Relaxed structures from a DFT study of CH3O adsorbed on Mo(110) precovered with 8.0 O per nm²

They can include metastable forms and reference structures, such as a clean host or a free molecule. Learned potentials proposed many of the starting structures, and made any amorphous part.

A slab (CH3Mo64O10), relaxed in rev-vdW-DF2 with the first 32 atoms held:
78
Lattice="10.9074 0 0 -3.6358 10.2836 0 0 0 22.5" pbc="T T F"
Mo 0 0 6
Mo 2.727 0 6
Mo 5.454 0 6
Mo 8.181 0 6
Mo -0.909 2.571 6
Mo 1.818 2.571 6
Mo 4.545 2.571 6
Mo 7.272 2.571 6
Mo -1.818 5.142 6
Mo 0.909 5.142 6
Mo 3.636 5.142 6
Mo 6.363 5.142 6
Mo -2.727 7.713 6
Mo 0 7.713 6
Mo 2.727 7.713 6
Mo 5.454 7.713 6
Mo 0.909 1.285 8.226
Mo 3.636 1.285 8.226
Mo 6.363 1.285 8.226
Mo 9.089 1.285 8.226
Mo 0 3.856 8.226
Mo 2.727 3.856 8.226
Mo 5.454 3.856 8.226
Mo 8.181 3.856 8.226
Mo -0.909 6.427 8.226
Mo 1.818 6.427 8.226
Mo 4.545 6.427 8.226
Mo 7.272 6.427 8.226
Mo -1.818 8.998 8.226
Mo 0.909 8.998 8.226
Mo 3.636 8.998 8.226
Mo 6.363 8.998 8.226
Mo 2.699 0.018 10.419
Mo 8.174 0.007 10.427
Mo 0.913 5.141 10.442
Mo 6.33 5.178 10.449
Mo -0.009 7.731 10.434
Mo 1.816 10.269 10.438
Mo 1.823 2.557 10.456
Mo 4.526 2.575 10.488
Mo 7.249 2.583 10.496
Mo 9.991 2.571 10.494
Mo 3.59 5.137 10.483
Mo 9.079 5.154 10.488
Mo 2.736 7.697 10.503
Mo 5.438 7.715 10.488
Mo 8.167 7.734 10.509
Mo 7.267 10.278 10.458
Mo 0.796 9.062 12.575
Mo 0.929 1.25 12.697
Mo 3.683 1.282 12.675
Mo 6.44 1.296 12.682
Mo 9.101 1.318 12.681
Mo -0.002 3.83 12.672
Mo 5.424 3.941 12.653
Mo 8.022 4 12.716
Mo -0.931 6.366 12.66
Mo 1.729 6.48 12.684
Mo 7.189 6.464 12.7
Mo -1.777 8.934 12.698
Mo 3.571 9.114 12.675
Mo 6.226 9.159 12.683
Mo 2.511 3.869 12.784
Mo 4.544 6.359 12.799
O 5.062 2.355 13.797
O 2.187 8.171 13.798
O -0.412 2.218 13.862
O 2.358 2.185 13.908
O 7.765 2.288 13.861
O -1.348 4.761 13.856
O 3.103 5.481 13.885
O -2.262 7.317 13.854
O 5.79 7.484 13.865
O -3.074 9.873 14.07
C -3.032 9.874 15.517
H -2.049 10.245 15.839
H 10.72 0.261 15.88
H 7.716 8.845 15.866

A slab (CH3Mo64O10), relaxed in rev-vdW-DF2 with the first 32 atoms held:
78
Lattice="10.9074 0 0 -3.6358 10.2836 0 0 0 22.5" pbc="T T F"
Mo 0 0 6
Mo 2.727 0 6
Mo 5.454 0 6
Mo 8.181 0 6
Mo -0.909 2.571 6
Mo 1.818 2.571 6
Mo 4.545 2.571 6
Mo 7.272 2.571 6
Mo -1.818 5.142 6
Mo 0.909 5.142 6
Mo 3.636 5.142 6
Mo 6.363 5.142 6
Mo -2.727 7.713 6
Mo 0 7.713 6
Mo 2.727 7.713 6
Mo 5.454 7.713 6
Mo 0.909 1.285 8.226
Mo 3.636 1.285 8.226
Mo 6.363 1.285 8.226
Mo 9.089 1.285 8.226
Mo 0 3.856 8.226
Mo 2.727 3.856 8.226
Mo 5.454 3.856 8.226
Mo 8.181 3.856 8.226
Mo -0.909 6.427 8.226
Mo 1.818 6.427 8.226
Mo 4.545 6.427 8.226
Mo 7.272 6.427 8.226
Mo -1.818 8.998 8.226
Mo 0.909 8.998 8.226
Mo 3.636 8.998 8.226
Mo 6.363 8.998 8.226
Mo 2.699 0.018 10.419
Mo 8.174 0.007 10.427
Mo 0.912 5.141 10.442
Mo 6.33 5.178 10.449
Mo -0.009 7.731 10.435
Mo 1.816 10.269 10.438
Mo 1.823 2.557 10.456
Mo 4.526 2.575 10.489
Mo 7.249 2.583 10.496
Mo 9.991 2.571 10.494
Mo 3.59 5.137 10.482
Mo 9.079 5.154 10.488
Mo 2.736 7.697 10.503
Mo 5.438 7.715 10.488
Mo 8.167 7.734 10.51
Mo 7.268 10.278 10.458
Mo 0.796 9.062 12.576
Mo 0.93 1.25 12.697
Mo 3.683 1.282 12.675
Mo 6.44 1.296 12.682
Mo 9.101 1.318 12.681
Mo -0.002 3.83 12.672
Mo 5.425 3.94 12.654
Mo 8.022 4.001 12.716
Mo -0.931 6.365 12.66
Mo 1.729 6.48 12.685
Mo 7.189 6.464 12.7
Mo -1.777 8.934 12.7
Mo 3.57 9.114 12.674
Mo 6.225 9.159 12.683
Mo 2.511 3.87 12.782
Mo 4.544 6.359 12.8
O 5.062 2.355 13.798
O 2.187 8.171 13.798
O -0.412 2.217 13.862
O 2.358 2.186 13.907
O 7.765 2.289 13.861
O -1.346 4.761 13.856
O 3.103 5.481 13.886
O -2.262 7.317 13.855
O 5.79 7.484 13.866
O -3.076 9.874 14.07
C -3.048 9.881 15.518
H 1.551 0.011 15.848
H 10.672 0.233 15.871
H 7.739 8.847 15.868

A slab (CH3Mo64O10), relaxed in rev-vdW-DF2 with the first 32 atoms held:
78
Lattice="10.9074 0 0 -3.6358 10.2836 0 0 0 22.5" pbc="T T F"
Mo 0 0 6
Mo 2.727 0 6
Mo 5.454 0 6
Mo 8.181 0 6
Mo -0.909 2.571 6
Mo 1.818 2.571 6
Mo 4.545 2.571 6
Mo 7.272 2.571 6
Mo -1.818 5.142 6
Mo 0.909 5.142 6
Mo 3.636 5.142 6
Mo 6.363 5.142 6
Mo -2.727 7.713 6
Mo 0 7.713 6
Mo 2.727 7.713 6
Mo 5.454 7.713 6
Mo 0.909 1.285 8.226
Mo 3.636 1.285 8.226
Mo 6.363 1.285 8.226
Mo 9.089 1.285 8.226
Mo 0 3.856 8.226
Mo 2.727 3.856 8.226
Mo 5.454 3.856 8.226
Mo 8.181 3.856 8.226
Mo -0.909 6.427 8.226
Mo 1.818 6.427 8.226
Mo 4.545 6.427 8.226
Mo 7.272 6.427 8.226
Mo -1.818 8.998 8.226
Mo 0.909 8.998 8.226
Mo 3.636 8.998 8.226
Mo 6.363 8.998 8.226
Mo -0.897 2.565 10.438
Mo 4.565 2.57 10.448
Mo -2.722 7.709 10.419
Mo 0 7.703 10.414
Mo 2.73 7.713 10.411
Mo 5.453 7.704 10.415
Mo 1.816 2.561 10.493
Mo 7.272 2.559 10.495
Mo -1.811 5.145 10.49
Mo 0.916 5.145 10.513
Mo 3.639 5.142 10.482
Mo 6.37 5.146 10.506
Mo -0.92 10.276 10.495
Mo 1.816 10.258 10.479
Mo 4.535 10.274 10.493
Mo 7.267 10.256 10.478
Mo 3.709 1.31 12.633
Mo 9.155 1.322 12.632
Mo 0.004 3.796 12.679
Mo 2.844 3.8 12.706
Mo 5.458 3.828 12.686
Mo 8.302 3.799 12.713
Mo 1.723 6.447 12.661
Mo 4.437 6.44 12.659
Mo 7.169 6.449 12.684
Mo -1.023 6.452 12.678
Mo 1.013 8.929 12.675
Mo 6.473 8.937 12.671
Mo -1.709 8.96 12.677
Mo 3.74 8.976 12.671
Mo 0.847 1.326 12.799
Mo 6.286 1.319 12.824
O 5.779 5.493 13.836
O -0.334 10.004 13.808
O 5.12 10.012 13.798
O 1.379 2.9 13.913
O 6.85 2.884 13.898
O 3.056 5.511 13.861
O 8.529 5.495 13.869
O -3.079 9.932 13.859
O 2.369 9.917 13.869
O 0.305 5.503 14.008
C 0.337 5.448 15.456
H 1.133 4.754 15.755
H -0.645 5.098 15.803
H 0.543 6.458 15.837

A slab (CH3Mo64O10), relaxed in rev-vdW-DF2 with the first 32 atoms held:
78
Lattice="10.9074 0 0 -3.6358 10.2836 0 0 0 22.5" pbc="T T F"
Mo 0 0 6
Mo 2.727 0 6
Mo 5.454 0 6
Mo 8.181 0 6
Mo -0.909 2.571 6
Mo 1.818 2.571 6
Mo 4.545 2.571 6
Mo 7.272 2.571 6
Mo -1.818 5.142 6
Mo 0.909 5.142 6
Mo 3.636 5.142 6
Mo 6.363 5.142 6
Mo -2.727 7.713 6
Mo 0 7.713 6
Mo 2.727 7.713 6
Mo 5.454 7.713 6
Mo 0.909 1.285 8.226
Mo 3.636 1.285 8.226
Mo 6.363 1.285 8.226
Mo 9.089 1.285 8.226
Mo 0 3.856 8.226
Mo 2.727 3.856 8.226
Mo 5.454 3.856 8.226
Mo 8.181 3.856 8.226
Mo -0.909 6.427 8.226
Mo 1.818 6.427 8.226
Mo 4.545 6.427 8.226
Mo 7.272 6.427 8.226
Mo -1.818 8.998 8.226
Mo 0.909 8.998 8.226
Mo 3.636 8.998 8.226
Mo 6.363 8.998 8.226
Mo 0.018 -0.001 10.438
Mo 2.698 0.014 10.42
Mo 0.922 5.14 10.45
Mo 6.331 5.165 10.438
Mo -0.005 7.729 10.436
Mo 1.806 10.275 10.436
Mo 4.538 10.277 10.429
Mo 1.834 2.566 10.457
Mo 4.524 2.571 10.496
Mo 7.252 2.575 10.495
Mo 9.996 2.568 10.491
Mo 3.618 5.138 10.491
Mo 9.076 5.158 10.493
Mo -2.736 7.736 10.503
Mo 2.738 7.701 10.51
Mo 5.448 7.731 10.49
Mo 0.807 9.056 12.572
Mo 0.939 1.236 12.69
Mo 3.692 1.283 12.677
Mo 6.434 1.287 12.669
Mo 9.128 1.292 12.662
Mo 0.015 3.833 12.667
Mo 5.442 3.921 12.677
Mo 8.007 3.971 12.701
Mo -0.896 6.366 12.671
Mo 4.598 6.394 12.724
Mo 7.209 6.409 12.689
Mo 1.72 6.484 12.698
Mo -1.797 8.937 12.702
Mo 3.583 9.064 12.697
Mo 6.239 9.147 12.696
Mo 2.542 3.88 12.82
O -0.4 2.215 13.843
O 5.07 2.327 13.819
O 7.795 2.256 13.844
O -1.344 4.755 13.839
O -2.331 7.297 13.844
O 2.125 8.155 13.812
O 2.356 2.195 13.906
O 3.137 5.484 13.862
O 4.972 8.062 13.882
O -3.071 9.863 14.101
C -2.985 9.893 15.545
H 1.604 0.074 15.832
H 10.72 0.208 15.925
H -3.04 8.861 15.916
